Calculated properties

GGA-PBEsol gives G-phase MnAl12 a mean density of states in a window of roughly ±0.4 eV centred on E_F of 0.296 states/eV per atom.
HSE gives CaCdCu4O6 (Pmm2, orthorhombic) a mean density of states in a window of roughly ±0.4 eV centred on E_F of 0.202 states/eV per atom, a VRH shear modulus G of 33.62 GPa, a Hill-averaged Young's modulus of 88.55 GPa, a highest phonon frequency at q = 0 for the cell used in the calculation of 607.1 cm^-1, a mixing enthalpy with respect to Pmmn CaCu2O3 and Pmmn CdCu2O3 of 1.422 meV per atom and a Poisson's ratio (Voigt–Reuss–Hill average) of 0.317.
SOGGA11 gives Pd6In3Ti2Ga (Cmmm) a mean density of states in a window of roughly ±0.4 eV centred on E_F of 0.510 states/eV per atom.
r²SCAN predicts that Sc3Ti3W2Zn4 (I4/mmm) has a mean density of states in a window of roughly ±0.4 eV centred on E_F of 0.884 states/eV per atom, a degree of spin polarisation around E_F of 3.98 %, a highest phonon frequency at q = 0 for the cell used in the calculation of 263.7 cm^-1 and a maximum site-projected spin moment of 1.189 Bohr magnetons.